h-boron nitride [P6_3/mmc], V_B-Be_B associate, at the measured lattice, charge -1, spin 1/2, about C1 symmetry, nucleus: Be with 3 N at 1.58 to 1.75 Å, part of the defect, 2.77 Å from the atom with the most spin by HSE06 => isotropic ⁹Be hyperfine coupling a 0.09 MHz, axial ⁹Be hyperfine coupling b (A∥ = a + 2b) -0.46 MHz, quadrupole coupling eQVzz/h of ⁹Be 1.98 MHz, field-gradient asymmetry η 0.21, net spin on the atom (in its Voronoi cell) 0.000 electrons, net p spin on the atom (in its PAW sphere) 0.001 electrons